Calculated properties

1. Ga2GeTe (I-42d), at 4 GPa: PET-OMat-S (machine-learned potential) atomic volume 25.7 A^3/atom
2. barium lanthanum copper oxide BaLaCuO₄ (I4mm, tetragonal): HSE06 (remark: doubtful: it relaxed to a cell whose proportions differ from the given one's by over 8%) atomic volume 14.1 A^3/atom
3. Ti-Nb-Co compound TiNb₂Co (Imm2, orthorhombic): r2SCAN atomic volume 15.9 A^3/atom
4. Al6AsSb5 (Pmm2): r2SCAN atomic volume 28.3 A^3/atom